Calculated properties

Task: estimate the r2SCAN result for MoOsB4 (Pmma).
Answer: total magnetic moment per atom 0.0 Bohr magnetons per atom